Computed values

Within optB88-vdW//r2SCAN+rVV10, the reaction [CH3S]* + HfCl4 → Cl* + [CH3S]HfCl3 at a full inhibitor layer of methanethiol (bound by MeSH + OH* → CH3S* + H2O; 3.3 per nm²), less one molecule per cell, on amorphous HfO2 with 6.7 OH per nm² (1.19 nm² cell) (remark: not checked against measurements; from a constrained structure, not a true saddle; one patch of a glass that a learned potential made; the true top may be higher) is found to have a transition-state energy relative to the separated reactants of -0.82 eV.
Within ωB97M-V//r2SCAN+rVV10, the reaction [C6H5O]* + Ru(EtCp)2 → EtCp* + [C6H5O]Ru(EtCp) (Ru(EtCp)2 = bis(ethylcyclopentadienyl)ruthenium) at a full inhibitor layer of phenol (bound by phenol → C6H5O* + H*; 1.7 per nm²) on amorphous Si<sub>3</sub>N<sub>4</sub>, surface groups: 4.3 NH<sub>2</sub>/nm² + 4.3 NH/nm² (surface cell area 1.16 nm²) (remark: not checked against measurements; from a constrained structure, not a true saddle; its edge-sharing tetrahedra may be unusually reactive; one patch of a glass that a learned potential made; the slab has a lower form) is found to have a transition-state energy relative to the separated reactants of 4.76 eV and an activation barrier from the adsorbed state of 5.96 eV.